θ-Al2O3 (C2/m), +1.6% uniaxial strain along [010] by BLYP+D3(BJ) -> electron effective mass m* 0.40 m_0